{"compound": "Cd2 P4 Pb1 Sn1", "space_group": "I-4, No. 82", "method": "optB88-vdW", "calculated bandgap energy [eV]": 0.00}
{"compound": "Ga1 Ru1 Sc1 Zr1", "space_group": "P4mm, No. 99", "system": "neutral missing Ru atom (v_{Ru}), 32-site supercell, all Δμ = 0 relative to the elemental phases", "method": "DFT (r2SCAN)", "defect formation energy [eV]": 1.87}
{"compound": "copper(I) tetrathiophosphate", "space_group": "P-43m, No. 215", "method": "DFT (r2SCAN)", "cell parameter a [Å]": 5.156, "mass per unit volume [g/cm³]": 4.239, "average nearest-neighbor distance [Å]": 2.166, "average bond length from P to its 4 closest atoms [Å]": 2.098}
{"compound": "Bi4O7", "space_group": "P-1", "method": "DFT (r2SCAN)", "median optical transition energy E_med [eV]": 6.047}
{"compound": "Fe1 Hf1 In1 Rh1", "space_group": "F-43m, No. 216", "system": "Al at the In position (Al_{In}), on 1 of 8 sublattice sites", "method": "DFT (r2SCAN)", "cell parameter a [Å]": 6.294, "average of the 8 shortest interatomic distances from the doping site [Å]": 2.659, "relative variation of the volume per atom [%]": -1.098}
{"compound": "FeGa", "space_group": "R-3m", "method": "hybrid DFT (HSE06)", "near-Fermi-level density of states (DOS, window half-width ≈ 0.4 eV) [states/eV per atom]": 0.324, "spin polarization P close to the Fermi level [%]": -20.56, "maximum local spin moment [μB]": 3.008}
{"compound": "Te4O9", "space_group": "R-3", "system": "Pb substituting for Te (6-fold site), 1 in 8", "method": "LAK", "total spin moment ms of the cell [μB]": 2, "maximum local spin moment [μB]": 0.194}
{"compound": "Al1 B8 Nb2 Ta1", "space_group": "P6/mmm, No. 191", "system": "C at the B position (C_{B}) (site 2 of 2), on 1 of 32 sublattice sites", "method": "hybrid DFT (HSE06)", "near-Fermi-level density of states (DOS, window half-width ≈ 0.4 eV) [states/eV per atom]": 0.225}
{"compound": "pentaniobium trisilicide", "space_group": "Fmmm, No. 69", "system": "vanadium at the Si position (10-fold site), on 1 of 12 sublattice sites", "method": "r²SCAN+SOC", "near-Fermi-level density of states (DOS, window half-width ≈ 0.4 eV) [states/eV per atom]": 0.445}
{"compound": "Ga3 Rh1 Y2", "system": "film, in (10-10) orientation,, approximately 14 Å thick, indexed in the unit cell of the ordered structure", "method": "DFT-PBEsol", "near-Fermi-level density of states (DOS, window half-width ≈ 0.2 eV) [states/eV per atom]": 0.499}
{"compound": "Hf4S5Se2Te", "space_group": "Cm", "method": "rVV10", "remark": "doubtful: the average over energy may be far from the value at the Fermi level itself, and can even change the other way", "near-Fermi-level density of states (DOS, window half-width ≈ 0.4 eV) [states/eV per atom]": 0.192}
{"compound": "AuBi2As", "space_group": "R3m", "system": "Sn substituting for Bi (site 1 of 2), 7.14% Sn", "method": "r²SCAN+SOC", "near-Fermi-level density of states (DOS, window half-width ≈ 0.4 eV) [states/eV per atom]": 0.425}